Simulation summary

Within r2SCAN+rVV10, a LaZn(111)/tetragonal GeO2(101) junction is found to have a shortest nearest-neighbor distance across the interface of 2.17 angstrom and a dipole-induced potential shift at the interface of -2.24 eV.